r²SCAN+rVV10 run on AlBSF4 (No. 4) finished: atomic volume = 14 Å^3/atom
r²SCAN run on HfTi2O6 (R-3m) finished: atomic volume = 13 Å^3/atom
r²SCAN+rVV10 run on CoGeS4 (No. 12) finished: atomic volume = 21 Å^3/atom
r²SCAN run on MgMoO (P21/m), no spin finished: atomic volume = 12 Å^3/atom